Compound, Space group, System, Functional, Remark, Marcus capture barrier (hole capture at charge -3) [eV]
monoclinic ZrO2, P21/c, "interstitial N, net spin 1 μB at charge -2 and 0 μB at charge -3", DD-r2SCAN, "one charge is never the lowest (negative U); the carrier changes its orbital on the way; the host also self-traps holes; such barriers missed their lab check, and real ones can be far lower", 0.35